Calculated properties

compound  system  theory  remark  result
a-SiO₂ with a surface OH coverage of 4.1 per nm²  reaction O-H* + Ru(C6H6)(chd) → O-Ru(C6H6)(chd·H)* (Ru(C6H6)(chd) = (benzene)(1,3-cyclohexadiene)ruthenium) at a full inhibitor layer of bis(dimethylamino)dimethylsilane (bound by SiMe2(NMe2)2 + H* → SiC4H12N* + C2H7N; 2.1 per nm²), 1.45 nm² cell, gas at 10 Pa  transition-state theory on rev-vdW-DF2//r2SCAN+rVV10  not checked against measurements; one patch of a glass that a learned potential made; the slab has a lower form; with estimated vibrations  Arrhenius activation energy of the surface reaction starting from the adsorbed state at 250 °C 2.21 eV; log10 of the forward rate constant from the adsorbed state (s⁻¹) at 250 °C -8.8; log10 of the reverse rate constant in s⁻¹ at 250 °C 7.3; log10(forward TOF / s⁻¹) at 250 °C, without the back reaction -16.9
a-Si₃N₄ with 4.3 NH₂/nm² and 4.3 NH/nm²  reaction Mo(CO)6 → Mo(CO)5* + CO at a full inhibitor layer of butanal (bound by butanal → C4H8O*; 0.9 per nm²), 1.16 nm² cell, gas at 10 Pa  transition-state theory on r2SCAN+rVV10  not checked against measurements; its edge-sharing tetrahedra may be unusually reactive; one patch of a glass that a learned potential made; the slab has a lower form; with estimated vibrations  Arrhenius activation energy of the surface reaction starting from the adsorbed state at 250 °C 1.15 eV; lg(A/s⁻¹) for the forward reaction of the adsorbed reactant, T = 250 °C 12.2; log10 of the forward rate constant from the adsorbed state (s⁻¹) at 250 °C 1.1; log10 of the reverse rate constant in s⁻¹ at 250 °C 6.7; log10 of the reactive sticking coefficient at 250 °C -10.7
bare Ru(0001)  reaction RuO4 → RuO3* + O* at a full inhibitor layer of 3-hexyne (bound by hexyne → C6H9* + ½ H2; 3.2 per nm²), less one molecule per cell,, 1.57 nm² cell, gas at 10 Pa  transition-state theory on optB88-vdW//r2SCAN+rVV10  not checked against measurements; from a constrained structure, not a true saddle; with estimated vibrations  Arrhenius activation energy of the surface reaction starting from the adsorbed state at 250 °C 0.46 eV; log10 of the forward rate constant from the adsorbed state (s⁻¹) at 250 °C 8.8; log10 of the reactive sticking coefficient at 250 °C 0.0
a-Al₂O₃ with a surface OH coverage of 7.2 per nm²  reaction O-H* + MoO2Cl2 → O-MoO2Cl* + HCl at a full inhibitor layer of chlorotrimethylsilane (bound by SiMe3Cl + H* → SiC3H9* + HCl; 2.7 per nm²), less one molecule per cell,, 1.11 nm² cell, gas at 10 Pa  transition-state theory on HSE06-D3(BJ)//r2SCAN+rVV10  not checked against measurements; one patch of a glass that a learned potential made; the slab has a lower form; with estimated vibrations  Arrhenius activation energy of the surface reaction starting from the adsorbed state at 400 °C 0.99 eV; log10 of the forward rate constant from the adsorbed state (s⁻¹) at 400 °C 5.8; log10 of the reverse rate constant in s⁻¹ at 400 °C 7.8; Arrhenius activation energy of the gaseous product's desorption step, 400 °C 0.37 eV; log10(k_des/s⁻¹) of the gaseous product at 400 °C 12.9; log10 of the reactive sticking coefficient at 400 °C -3.2